First-principles data

At the r2SCAN+rVV10 level, InGe2SbTe6 (R3) shows a computed band gap of 0.71 eV.
According to HSE06, half-Heusler TaCoSn (F-43m) has a computed band gap of 1.53 eV.
According to DD-RSH-CAM, Be10O7N2 (P3m1) has a computed band gap of 7.07 eV.
According to DD-r2SCANH with spin-orbit coupling, Na3SbTe3 (P213) has a computed band gap of 2.19 eV.
According to r2SCAN, Ba2GeO4 (P21/c) has a computed band gap of 4.88 eV.
At the HSE06 level, zinc-blende GeSi (F-43m) shows a computed band gap of 1.10 eV. As measured, Si0.5Ge0.5 (alloy, amorphous) has an optical gap of 1.45 eV (film, hydrogenated a-Si,Ge:H, about 50 at.% Ge, glow discharge, Tauc plot).
At the G0W0 with spin-orbit coupling level, Cd3ZnS4 (Pmn21) shows a computed band gap of 2.69 eV.
According to HSE06, SrPdH6 (F-43m) has a computed band gap of 3.89 eV.
At the HSE06 level, BaSnTeO6 (P312) shows a computed band gap of 4.61 eV.
According to r2SCAN, K7WMo7O24 (R3m) has a computed band gap of 0.00 eV.
According to r2SCAN, Pd2Ga2O7 (C2/m) has a computed band gap of 1.66 eV.
At the HSE06 level, AlMoO4 (C2/m) shows a computed band gap of 2.17 eV.